DFT results

* SnZrMg2O6 [Fm-3m]: PBEsol (remark: doubtful) ε_∞ (isotropic average) 4.625, long-wavelength index of refraction (isotropic average) 2.151
* hexagonal ZnSe, (0001) in-plane biaxial strain of -1%: PBE (remark: doubtful) ε_∞ (isotropic average) 7.175, long-wavelength index of refraction (isotropic average) 2.679; vs lab value: unstrained ZnSe (F-43m): refractive index = 2.42 (mid-infrared); unstrained ZnSe (phase not stated): electronic permittivity = 5.9 (optical dielectric constant)
* GaAlPAs [Pmm2], +1% biaxial strain in the (001) plane, other dimensions held: PBEsol (remark: doubtful) ε_∞ (isotropic average) 10.68, long-wavelength index of refraction (isotropic average) 3.267
* ordered PbS0.25Se0.75 [P-6m2]: PBEsol+U (remark: doubtful) ε_∞ (isotropic average) 11.17, long-wavelength index of refraction (isotropic average) 3.342